DFT results

| Formula | Symmetry | System | Functional | Remark | Result |
|---|---|---|---|---|---|
| Co | Fm-3m | (7 -1 1) free surface, unreconstructed (100) vicinal | DFT-PBEsol | not checked against measurements | surface energy 3.04 J/m2 |
| t-ZrO2 (100) slab in vacuum (P42/nmc, 8 cation layers) | - | Miller indices refer to a 3.6 × 3.6 × 5.2 Å cell, 2 O per 37 Å² cell on each surface replaced by 2 F each | PBEsol on r2SCAN+rVV10 geometries | not checked against measurements; it may have no barrier to the lower form; only metastable | surface energy (mean of both faces, relative to the crystal and free HF and H2O at 0 K) -0.41 J/m2; formation energy relative to bulk monoclinic P21/c and gas-phase HF and H2O at 0 K -40.7 meV per cation; size of the vacuum-level shift from one face to the other 0.00 eV |